Ti<sub>2</sub>WMoSe<sub>8</sub> [Imm2, No. 44], Sb at the Se position (Sb<sub>Se</sub>) (site 3 of 4), on 1 of 16 sublattice sites by TM (remark: doubtful: it includes the strain energy of another functional's geometry) -> ΔE<sub>sub</sub> 1.70 eV
TaGe [P2<sub>1</sub>3, No. 198], Sn at the Ge position (Sn<sub>Ge</sub>), on 1 of 16 sublattice sites by LDA (remark: doubtful: it includes the strain energy of another functional's geometry) -> ΔE<sub>sub</sub> 0.93 eV
MgSc2CSb [P2/m], B substituting for C, 1 in 6 by PET-OMAD-S (machine-learned potential) -> ΔE<sub>sub</sub> 0.80 eV
Cs2CaCd2Te4 [P-1], Sr substituting for Cs, 1 in 8 by MACE-MPA-0 (machine-learned potential) -> ΔE<sub>sub</sub> -0.02 eV
Ca<sub>2</sub>Mg<sub>5</sub>As<sub>3</sub>N<sub>2</sub> [I4/mmm, No. 139], Sn at the As position (Sn<sub>As</sub>) (12-fold site), on 1 of 12 sublattice sites by r2SCAN -> ΔE<sub>sub</sub> 1.54 eV
trirutile MgBi$_2$O$_6$, iridium substitutional on bismuth, 1/8 substitution by r2SCAN+rVV10 -> ΔE<sub>sub</sub> 0.52 eV
Cd<sub>5</sub>HgSe<sub>4</sub>Te<sub>2</sub> [Cm, No. 8], As at the Te position (As<sub>Te</sub>) (next to 3 Cd and 1 Hg), on 1 of 6 sublattice sites by PBEsol -> ΔE<sub>sub</sub> 1.19 eV
α-TeVO<sub>4</sub>, In at the vanadium position (In<sub>V</sub>), on 1 of 8 sublattice sites by HSE06 -> ΔE<sub>sub</sub> 4.08 eV
IrIn<sub>3</sub> [P4<sub>2</sub>/mnm, No. 136], Tl at the In position (Tl<sub>In</sub>) (2-fold site), on 1 of 24 sublattice sites by LDA (remark: doubtful: it includes the strain energy of another functional's geometry) -> ΔE<sub>sub</sub> 0.52 eV
NiAu<sub>5</sub>In<sub>4</sub> [P-1, No. 2], Ga at the In position (Ga<sub>In</sub>) (next to 4 Au and 2 Ni), on 1 of 12 sublattice sites by SOGGA (remark: doubtful: it includes the strain energy of another functional's geometry) -> ΔE<sub>sub</sub> 0.03 eV
In<sub>2</sub>SnTeO<sub>8</sub> [Cmmm, No. 65], Al at the Sn position (Al<sub>Sn</sub>), on 1 of 4 sublattice sites by PET-OMat-S (machine-learned potential) -> ΔE<sub>sub</sub> -1.43 eV
B<sub>5</sub>N<sub>3</sub>P<sub>2</sub> [Imm2, No. 44], C at the N position (C<sub>N</sub>) (site 2 of 2), on 1 of 21 sublattice sites by r2SCAN+D4 (remark: doubtful: the cell isn't fully relaxed) -> ΔE<sub>sub</sub> 1.24 eV
LaYCu<sub>2</sub>O<sub>2</sub>Te<sub>2</sub> [P4mm, No. 99], Br at the Te position (Br<sub>Te</sub>) (site 1 of 2), on 1 of 8 sublattice sites by r2SCAN+D3(BJ) -> ΔE<sub>sub</sub> 0.22 eV
Zr<sub>3</sub>SSe<sub>5</sub> [P3m1, No. 156], Sn at the Zr position (Sn<sub>Zr</sub>) (site 1 of 3), on 1 of 12 sublattice sites by rVV10 -> ΔE<sub>sub</sub> 3.66 eV
TaFe<sub>4</sub>Rh [F-43m, No. 216], Ru at the Fe position (Ru<sub>Fe</sub>), on 1 of 16 sublattice sites by r2SCAN (remark: doubtful: it includes the strain energy of another functional's geometry) -> ΔE<sub>sub</sub> 0.20 eV
SC16 gallium monoarsenide, substitutional Br on the As site, substituted fraction x = 1/16 by r2SCAN -> ΔE<sub>sub</sub> 0.57 eV
SrTa4O11 [P6322], Au substituting for Ta (site 1 of 2), 1 in 8 by MACE-MPA-0+D3(BJ) (machine-learned potential) -> ΔE<sub>sub</sub> 12.18 eV
Zr<sub>6</sub>IrSn<sub>2</sub> [P-62m, No. 189], Ga at the Sn position (Ga<sub>Sn</sub>), on 1 of 6 sublattice sites by r2SCAN -> ΔE<sub>sub</sub> 0.25 eV
HfTiTa<sub>2</sub>Ge<sub>2</sub> [I4mm, No. 107], Sc at the Ta position (Sc<sub>Ta</sub>), on 1 of 10 sublattice sites by HSE06 -> ΔE<sub>sub</sub> 0.54 eV
Au2GaSn2 [Cmc21], Al substituting for Ga, 1 in 6 by MACE-MPA-0 (machine-learned potential) -> ΔE<sub>sub</sub> -0.11 eV
Rb<sub>2</sub>TaSCl<sub>5</sub> [I4mm, No. 107], N at the S position (N<sub>S</sub>), on 1 of 4 sublattice sites by MACE-MPA-0 (machine-learned potential) -> ΔE<sub>sub</sub> 1.62 eV
cubic TiS<sub>2</sub> [Fd-3m, No. 227], Rh at the Ti position (Rh<sub>Ti</sub>), on 1 of 16 sublattice sites by MACE-MPA-0+D3(BJ) (machine-learned potential) -> ΔE<sub>sub</sub> 2.99 eV
Pt5In [P-62m], Zn substituting for Pt (next to 2 In and 10 Pt), 1 in 30 by SevenNet-0 (machine-learned potential) -> ΔE<sub>sub</sub> -0.84 eV
Sr<sub>2</sub>Fe<sub>3</sub>O<sub>3</sub>S<sub>2</sub> [Pbam, No. 55], Bi at the S position (Bi<sub>S</sub>), on 1 of 8 sublattice sites by r2SCAN+rVV10 (remark: doubtful: it includes the strain energy of another functional's geometry) -> ΔE<sub>sub</sub> 3.69 eV
Y<sub>3</sub>Se<sub>2</sub> [P-3m1, No. 164], Te at the Se position (Te<sub>Se</sub>), on 1 of 14 sublattice sites by rMS-RPBEl (remark: doubtful: it includes the strain energy of another functional's geometry) -> ΔE<sub>sub</sub> 1.01 eV
Au [Im-3m], Co substituting for Au, 1 in 32 by MACE-MPA-0 (machine-learned potential) -> ΔE<sub>sub</sub> 1.02 eV
Pt<sub>3</sub>Ni<sub>5</sub>Ge<sub>3</sub>Si<sub>5</sub> [Cm, No. 8], Ag at the Ni position (Ag<sub>Ni</sub>) (next to 3 Ge, 3 Ni, 1 Pt and 3 Si), on 1 of 10 sublattice sites by MACE-MPA-0 (machine-learned potential) -> ΔE<sub>sub</sub> 2.23 eV
Cd<sub>2</sub>HgSeTe<sub>2</sub> [Cmc2<sub>1</sub>, No. 36], Bi at the Se position (Bi<sub>Se</sub>), on 1 of 6 sublattice sites by AM05 (remark: doubtful: it includes the strain energy of another functional's geometry) -> ΔE<sub>sub</sub> 1.96 eV
HgZn<sub>3</sub>Se<sub>2</sub>Te<sub>2</sub> [R3m, No. 160], In at the Zn position (In<sub>Zn</sub>) (site 2 of 3), on 1 of 12 sublattice sites by TM (remark: doubtful: it includes the strain energy of another functional's geometry) -> ΔE<sub>sub</sub> 0.81 eV
TaNbIn [I4mm], Sn substituting for In, 1 in 9 by r2SCAN -> ΔE<sub>sub</sub> -0.47 eV
CdI<sub>3</sub> [C2, No. 5], Cl at the I position (Cl<sub>I</sub>) (site 2 of 4), on 1 of 36 sublattice sites by HSE06 (remark: doubtful: it relaxed to a cell whose proportions differ from the given one's by over 8%) -> ΔE<sub>sub</sub> 0.33 eV
Ti<sub>2</sub>FeIr [Fm-3m, No. 225], Ru at the Fe position (Ru<sub>Fe</sub>), on 1 of 8 sublattice sites by PET-OMat-S (machine-learned potential) -> ΔE<sub>sub</sub> -0.58 eV